DFT results

compound, symmetry, case, method, result
WTe2, -, sheet, DFT-LDA, E_vac − E_CBM 3.8 eV
ZrSnS2Se2, P3m1, -, GLLB-SC, calculated energy gap 1.3 eV
MgHg2Se3, C2, -, DFT (PBEsol), electron band mass 0.41 m_0
monoclinic Zn₄Se₂TeS, "Pm, monoclinic", 2/2 SL, DFT (PBEsol), electron band mass 0.11 m_0
CdCl2, -, "sheet, two layers, parallel, Cl over Cd", rev-vdW-DF2, ionization potential 8.1 eV
orthorhombic lithium barium silicide Li₂BaSi, "Pmmn, orthorhombic", -, PBE+D3, DOS near E_F (about ±0.4 eV) 0.197 states/eV per atom
rhombohedral HgCdSSe, "R3m, rhombohedral", -, DFT (PBE), ΔH_f -0.4 eV atom⁻¹
orthorhombic TiZnCSe, "Pmm2, orthorhombic", -, DFT-LDA, ΔH_f -0.1 eV atom⁻¹